{"formula": "TaIrZn2", "sg": "No. 216", "case": "(110) slab, 8.7 Å thick film", "xc": "WC", "remark": "doubtful: it includes the strain energy of another functional's geometry", "surface energy γ [J/m2]": 2.16}